Sc(cyclo[CCHCHCHCH]) adsorbed on Al/Sc-terminated Al3Sc(111) was studied in rev-vdW-DF2, where its shortest bond from adsorbate Sc to surface Al equals 2.70 Å, its shortest bond from adsorbate Sc to surface Sc equals 3.37 Å, its shortest bond from adsorbate C to surface Al equals 2.15 Å, its shortest bond from adsorbate C to surface Sc equals 2.48 Å, its shortest bond from adsorbate H to surface Sc equals 2.23 Å and its longest Sc-C bond length within the adsorbate equals 2.49 Å.